Simulation summary

monoclinic InNi2Mg8 [C2/m, No. 12] by DFT-r2SCAN → ħω_p 4.93 eV, root-mean-square Fermi velocity 7.06 ×10⁵ m/s, ρλ 15.4 ×10⁻¹⁶ Ω m², ωp,min 4.10 eV, largest principal value of ωp 5.53 eV, figure of merit ρλ along the optimal transport axis 13.0 ×10⁻¹⁶ Ω m²
orthorhombic Pt2Ir2La3Ge4 [Immm, No. 71] by DFT-r2SCAN → partial DOS of La 5d states at EF per eV and La atom 0.79, partial DOS of La 4f states at EF per eV and La atom 0.092, partial DOS of Ir 5d states at EF per eV and Ir atom 0.30, partial DOS of Pt 5d states at EF per eV and Pt atom 0.25, partial DOS of Ge 4s states at EF per eV and Ge atom 0.021, partial DOS of Ge 4p states at EF per eV and Ge atom 0.43